{"formula": "SnTiSe2Te2", "sg": "P2/m", "xc": "rVV10", "remark": "without LO-TO splitting", "highest-frequency Γ mode without LO–TO splitting [cm^-1]": 238}
{"formula": "Ca2CuZn6", "sg": "P-3m1", "xc": "DFT (PBEsol)", "remark": "without LO-TO splitting", "highest-frequency Γ mode without LO–TO splitting [cm^-1]": 222}